{"formula": "amorphous Sb0.55Te0.45", "xc": "r2SCAN with HSE06's shift", "remark": "a learned potential made the glass", "refractive index n at λ = 1550 nm": 5.836}
{"formula": "amorphous In15S85", "xc": "r2SCAN with HSE06's shift", "remark": "a learned potential made the glass", "refractive index n at λ = 1550 nm": 2.229}
{"formula": "amorphous Sb28Ge11Se31Te30", "xc": "r2SCAN with HSE06's shift", "remark": "a learned potential made the glass", "refractive index n at λ = 1550 nm": 3.674}
{"formula": "amorphous Sb0.06Se0.94", "xc": "r2SCAN with HSE06's shift", "remark": "a learned potential made the glass", "refractive index n at λ = 1550 nm": 2.810}
{"formula": "amorphous As32Ge22Se30Te16", "xc": "r2SCAN with HSE06's shift", "remark": "a learned potential made the glass", "refractive index n at λ = 1550 nm": 3.205}
{"formula": "amorphous In0.16P0.12Te0.72", "xc": "r2SCAN with HSE06's shift", "remark": "a learned potential made the glass", "refractive index n at λ = 1550 nm": 4.316}
{"formula": "amorphous Ge0.37Sb0.33Se0.3", "xc": "r2SCAN with HSE06's shift", "remark": "a learned potential made the glass", "refractive index n at λ = 1550 nm": 4.793}
{"formula": "amorphous Sb0.19Te0.47Se0.34", "xc": "r2SCAN with HSE06's shift", "remark": "a learned potential made the glass", "refractive index n at λ = 1550 nm": 4.372}
{"formula": "amorphous As0.27Se0.34S0.39", "xc": "r2SCAN with HSE06's shift", "remark": "a learned potential made the glass", "refractive index n at λ = 1550 nm": 2.562}
{"formula": "amorphous As0.27Te0.65S0.08", "xc": "r2SCAN with HSE06's shift", "remark": "a learned potential made the glass", "refractive index n at λ = 1550 nm": 4.461}
{"formula": "amorphous In0.05Ge0.36Se0.59", "xc": "r2SCAN with HSE06's shift", "remark": "a learned potential made the glass", "refractive index n at λ = 1550 nm": 2.818}
{"formula": "amorphous Ge0.06P0.11Te0.83", "xc": "r2SCAN with HSE06's shift", "remark": "a learned potential made the glass", "refractive index n at λ = 1550 nm": 4.929}